At the r2SCAN+U level, MgNi2WO6 (space group R3) shows a W–O nearest-neighbor distance of 1.87 Å, a Mg–O nearest-neighbor distance of 2.01 Å and a Ni–O nearest-neighbor distance of 2.01 Å.